Simulation summary

crystal & space group & method & result \\
\hline
phenanthrene (C$_{14}$H$_{10}$) & - & r²SCAN+rVV10 & B$_{0}$ 11 GPa \\
monoclinic CrFe$_{2}$Se$_{4}$ & Cm & HSE06 & calculated minimum vertical gap between the valence and conduction bands 0.90 eV \\
rhombohedral SrCa$_{2}$P$_{2}$O$_{8}$ & R$\bar{3}$m & r2SCAN & ΔE(VB1–VB2) 0.00 eV \\
monoclinic SnCdSbAs & Cc & r²SCAN+rVV10 & nearest-neighbour Sn–As distance 2.63 angstrom; nearest-neighbour Cd–As distance 2.64 angstrom; nearest-neighbour Cd–Sb distance 2.81 angstrom \\
monoclinic TiNiLi$_{4}$O$_{6}$ & C2 & HSE06 & calculated band-gap energy 3.1 eV \\
rhombohedral Pu$_{3}$PaLi$_{3}$S$_{8}$ & R$\bar{3}$m & r2SCAN & effective mass of electrons 15.00 mₑ \\
La2MnNi9 & Cmmm & r2SCAN & ⟨q$_{Bader}$⟩(La) 1.42 e; ⟨q$_{Bader}$⟩(Mn) 0.42 e; ⟨q$_{Bader}$⟩(Ni) -0.36 e \\
monoclinic C$_{10}$H$_{10}$N$_{8}$O$_{6}$S & C2/c & r²SCAN+rVV10 & nearest-neighbour H–N distance 1.03 angstrom; nearest-neighbour C–H distance 1.08 angstrom; nearest-neighbour C–O distance 1.22 angstrom; nearest-neighbour C–N distance 1.31 angstrom; smallest carbon–carbon separation d$_{min}$ 1.39 angstrom; nearest-neighbour O–S distance 1.46 angstrom \\
hexagonal ZnPdTi & P6$_{3}$/mmc & r2SCAN & ⟨q$_{Bader}$⟩(Ti) 1.21 e; ⟨q$_{Bader}$⟩(Pd) -1.14 e; ⟨q$_{Bader}$⟩(Zn) -0.07 e \\
orthorhombic Sn$_{9}$Ru$_{4}$Sc$_{11}$ & Cmmm & r2SCAN & net magnetization 0.1 Bohr magnetons per atom \\
Ba4Pd2Ag5 & P2/m & r2SCAN & partial DOS of Ba 5d states at E$_{F}$ per eV and Ba atom 0.49; partial DOS of Pd 4d states at E$_{F}$ per eV and Pd atom 0.13; partial DOS of Ag 4d states at E$_{F}$ per eV and Ag atom 0.023 \\
ZnFeO3 & P-1 & r²SCAN+U & elastic constant C$_{24}$ -7.4 GPa; elastic constant C$_{25}$ -0.6 GPa; elastic constant C$_{26}$ 6.9 GPa; elastic constant C$_{34}$ 4.0 GPa; elastic constant C$_{35}$ 12.8 GPa; elastic constant C$_{36}$ 2.3 GPa \\
orthorhombic Lu$_{7}$Te & Cmcm & r2SCAN & density of electronic states at ε$_{F}$ 0.99 per eV per atom \\
Rb2CaHg2Se4 & C2/m & r²SCAN+rVV10 & calculated band-gap energy 1.2 eV \\
rhombohedral Pt$_{2}$RhGe$_{4}$ & R$\bar{3}$m & r2SCAN & volume-normalised absorption cross-section of a small spherical particle in water over 400–700 nm 15 μm²/μm³; volume-normalised absorption cross-section of a small spherical particle in water over 700–1350 nm 5.4 μm²/μm³ \\
Y2IrSn4 & Amm2 & r2SCAN & mean Bader basin volume V$_{Bader}$ of Y 17.6 Å³; mean Bader basin volume V$_{Bader}$ of Ir 26.4 Å³; mean Bader basin volume V$_{Bader}$ of Sn 28.1 Å³ \\
orthorhombic ReCs$_{2}$O$_{3}$Cl$_{3}$ & Pnma & r²SCAN+rVV10 & Cl 3p electron count per atom (filled states) 5.6; DOS-weighted average of E − E$_{VBM}$ over occupied Cl 3p states -1.16 eV \\
orthorhombic Zn$_{2}$SrO$_{3}$ & Immm & r²SCAN shifted to the HSE06 gap & lowest photon energy with direct absorption coefficient α$_{dir}$ ≥ 1 μm⁻¹ 3.72 eV; calculated absorption threshold measured from the band-gap energy 0.73 eV; lowest photon energy with direct absorption coefficient α$_{dir}$ ≥ 10 μm⁻¹ 4.68 eV; absorption coefficient at 589 nm from direct transitions 0.00 per μm; ideal solar cell efficiency for a 0.5 μm thick absorber with direct absorption only 0.4 % \\
orthorhombic Ir$_{2}$PdHgO$_{6}$ & Cmmm & r2SCAN & O 2p electron count per atom (filled states) 4.9; oxygen 2p band centre (filled states only, Fermi level at zero) -4.88 eV \\
tetragonal GaRh$_{2}$BaP & I4mm & r2SCAN & L* (CIELAB colour) 73; CIE a* 3; CIELAB yellow-blue coordinate b* 4; C* value in CIELAB color space 5 \\
YMn2CP & Cmcm & r2SCAN & real part of the relative permittivity at 633 nm 4.6; ε$_{2}$ at 633 nm 17 \\
tetragonal IrRuSr$_{2}$Si$_{2}$ & P$\bar{4}$m2 & r2SCAN & net spin moment μ$_{S}$ from a spin-orbit calculation 0.53 μB per formula unit \\
Rb2LiGdBr6 & Fm-3m & r²SCAN+rVV10 & average volume per atom 32 A^3/atom \\
monoclinic UAg$_{3}$Sr$_{2}$S$_{6}$ & C2/m & r2SCAN & net magnetization 0.0 Bohr magnetons per atom \\